Simulation summary

Task: estimate the r2SCAN result for Al segregant at the Σ3 (112)[1-10] STGB in bcc Mo (substituted for Mo where the boundary is most open, one solute atom per 0.73 nm² of grain boundary) (remark: this method missed its lab check).
Answer: dopant or impurity segregation energy, bulk Mo substitutional site as zero (negative if trapped) 0.03 eV